the W_Nb defect 0.7 Å beneath the Si-terminated (101̄2) surface of NbSi₂ was studied in rev-vdW-DF2, where its nearest W–Nb separation equals 3.12 angstrom.